HfV5N6 [P-6m2, No. 187]; PBEsol; elastic tensor component C33: 715.0 GPa; elastic tensor component C44: 172.5 GPa; isotropic Poisson ratio (VRH): 0.249; isotropic aggregate V_P: 8.579 km/s; aggregate shear-wave velocity V_S: 4.957 km/s; Debye temperature derived from elastic moduli: 792.6 K
Bi4SeTe5 [Cm, No. 8], under an applied pressure of 4 GPa; rev-vdW-DF2; DOS within ~0.2 eV of E_F: 0.110 states/eV per atom